rhombohedral Pb3Zn2S3Te2 (R3m) / MACE-MPA-0 (machine-learned potential) (remark: without LO-TO splitting) / highest Γ-point phonon frequency: 232 cm⁻¹
rhombohedral LaIrH6 (R-3m) / vdW-DF-cx (remark: without LO-TO splitting) / highest Γ-point phonon frequency: 2092 cm⁻¹
tetragonal Pb4ZnTeSe4 (I4/m) / PBEsol (remark: without LO-TO splitting) / highest Γ-point phonon frequency: 143 cm⁻¹
tetragonal HfCu3S4 (I-42m) / PBEsol (remark: without LO-TO splitting) / highest Γ-point phonon frequency: 356 cm⁻¹
tetragonal Zr2GaBi3 (P-4m2) / HSE06 (remark: without LO-TO splitting) / highest Γ-point phonon frequency: 178 cm⁻¹
trigonal ordered Sn0.25Si0.75 (P-3m1) / LDA (remark: without LO-TO splitting) / highest Γ-point phonon frequency: 479 cm⁻¹
Ta3NbW2 (P4/mmm) / PET-OMat-S (machine-learned potential) (remark: without LO-TO splitting) / highest Γ-point phonon frequency: 200 cm⁻¹
tetragonal HfMnAu4 (P4/mmm), P = 4 GPa / HSE06 (remark: without LO-TO splitting) / highest Γ-point phonon frequency: 184 cm⁻¹
Ti3Mo2 (R-3m) / r2SCAN (remark: without LO-TO splitting) / highest Γ-point phonon frequency: 250 cm⁻¹
trigonal ordered In0.5Ga0.5As0.75Sb0.25 (P3m1), uniaxial [1-100] strain of +0.8% / GFN1-xTB (tight binding) (remark: without LO-TO splitting) / highest Γ-point phonon frequency: 247 cm⁻¹
tetragonal BaMgBiF (P4/nmm), biaxial ε∥ = +2%, (001) plane / PBEsol (remark: without LO-TO splitting) / highest Γ-point phonon frequency: 260 cm⁻¹
Ti4MoWAl6 (C2/m), +0.8% uniaxial strain along [010] / r2SCAN (remark: without LO-TO splitting) / highest Γ-point phonon frequency: 364 cm⁻¹